DFT results

* chalcopyrite cadmium silicon diarsenide: HSE06 hybrid DFT calculated band gap 1.43 eV [experiment: band gap 1.52 eV]
* platinum(IV) sulfide (PtS$_{2}$) (P$\bar{3}$m1): HSE06+D3 calculated band gap 0.70 eV [experiment: band gap 0.95 eV (layer-type structure)]
* LiTaO$_{2}$ (P6$_{3}$/mmc): HSE06 hybrid DFT calculated band gap 2.71 eV
* GaAlTe2 (Cm), no spin: r2SCAN+rVV10 calculated band gap 1.53 eV
* PbMn$_{13}$SeS$_{13}$ (P1): HSE06 hybrid DFT calculated band gap 2.66 eV
* Ba$_{2}$Zn$_{2}$As$_{2}$O (P$\bar{4}$m2): r2SCAN+rVV10 calculated band gap 0.38 eV
* Li$_{2}$MgSiS$_{4}$ (Pmn2$_{1}$): HSE06 hybrid DFT calculated band gap 4.49 eV
* Pb3Mg2Nb4O18 (P21): HSE06 hybrid DFT calculated band gap 1.01 eV
* AgSnBr$_{3}$ (R3c): HSE06 hybrid DFT calculated band gap 3.06 eV
* SrSnF$_{6}$ (R$\bar{3}$): r2SCAN meta-GGA calculated band gap 6.15 eV
* Rb$_{3}$Al$_{2}$Si$_{2}$ (I4/mmm): r2SCAN+rVV10 calculated band gap 0.00 eV
* Rb$_{2}$CaSnO$_{4}$ (I$\bar{4}$): HSE06 hybrid DFT calculated band gap 4.28 eV
* Y8Al3AsO19 (P21): HSE06 hybrid DFT calculated band gap 5.70 eV
* KLaWO$_{5}$ (P2$_{1}$2$_{1}$2$_{1}$): r2SCAN meta-GGA calculated band gap 3.84 eV
* NaRuO$_{3}$ (Pnma): r2SCAN meta-GGA calculated band gap 0.32 eV
* CaMn(BO$_{3}$)$_{2}$ (R$\bar{3}$): HSE06 hybrid DFT calculated band gap 3.92 eV
* Ba$_{2}$ZrNbO$_{6}$ (R3): HSE06 hybrid DFT calculated band gap 1.83 eV
* RuIr$_{2}$Zn$_{9}$ (R$\bar{3}$m): r2SCAN meta-GGA calculated band gap 0.00 eV
* Sc$_{2}$GeSe (P6$_{3}$/mmc): r2SCAN meta-GGA calculated band gap 0.00 eV
* Cu$_{15}$InAl$_{16}$Te$_{16}$S$_{16}$ (P1), nonmagnetic calculation: B3LYP calculated band gap 2.01 eV
* Ti$_{4}$MoB$_{2}$HSe (I4/mcm): DFT (PBEsol) calculated band gap 0.00 eV
* GePBr (Pnma): HSE06 hybrid DFT calculated band gap 2.67 eV
* CdZnGaAsS2 (P3m1): G0W0 with spin-orbit coupling calculated band gap 1.66 eV
* niobium metal (Nb) (P6/mmm): r2SCAN meta-GGA calculated band gap 0.00 eV [experiment: Nb (Im-3m): band gap 0 eV (a metal, no gap)]
* Ti$_{9}$GeS$_{16}$ (P$\bar{3}$m1): r2SCAN meta-GGA calculated band gap 0.00 eV
* Sr$_{2}$CaF$_{6}$ (Immm): HSE06 hybrid DFT calculated band gap 9.14 eV
* BeThN$_{2}$ (Pnma): r2SCAN meta-GGA calculated band gap 1.16 eV
* GdLiGe30Te24Se8 (P1, no. 1): r2SCAN+rVV10 calculated band gap 0.34 eV
* Tm$_{4}$Ir$_{3}$Pt$_{9}$ (Pm$\bar{3}$m): r2SCAN meta-GGA (remark: 4f levels left out) calculated band gap 0.00 eV
* Mg$_{4}$RuBr$_{4}$Cl$_{6}$ (C2/m): HSE06 hybrid DFT calculated band gap 3.15 eV
* NaTaSe$_{2}$ (R3m): r2SCAN+rVV10 calculated band gap 0.69 eV
* ThZnAsN (P4/nmm): HSE06 hybrid DFT calculated band gap 0.99 eV